DFT results

formula	symmetry	theory	result
MnNi5Sb	P4/mmm, #123	r²SCAN	n(Mn 3d) per atom summed over filled states 5.7; occupied Mn 3d band center relative to the Fermi level -2.69 eV; n(Ni 3d) per atom summed over filled states 8.9; occupied Ni 3d band center relative to the Fermi level -1.99 eV; n(Sb 5s) per atom summed over filled states 1.7; occupied Sb 5s band center relative to the Fermi level -10.25 eV
C2H6Br2SSe	P21/c, #14	r2SCAN+rVV10	me* 2.10 mₑ
BaPb2Cl6	P-31m, #162	r2SCAN+rVV10	Bader partial charge averaged over Ba sites 1.64 e; Bader partial charge averaged over Pb sites 1.35 e; Bader partial charge averaged over Cl sites -0.72 e
H2SeO3	P212121, #19	r2SCAN+SOC	valence-band spin-splitting energy 1 meV; conduction-band spin splitting 17 meV; spin-splitting parameter α of the conduction band 0.19 eV Å